Q: What does SevenNet-l3i5 (machine-learned potential) give for Bi₂FeO₆Sc (R3, #146) (remark: without LO-TO splitting)?
A: The maximum zone-center phonon frequency (no LO-TO splitting) is 613 cm⁻¹.

Q: What does PET-OMat-S (machine-learned potential) give for C₂TaTi (P4/mmm, #123) (remark: without LO-TO splitting)?
A: The maximum zone-center phonon frequency (no LO-TO splitting) is 622 cm⁻¹.

Task: estimate the PBEsol result for CsCl-type MgRh (remark: without LO-TO splitting).
Answer: maximum zone-center phonon frequency (no LO-TO splitting) 287 cm⁻¹

Q: What does PBE give for Mg₃O₅Sn₂ (Immm, #71) (remark: without LO-TO splitting)?
A: The maximum zone-center phonon frequency (no LO-TO splitting) is 554 cm⁻¹.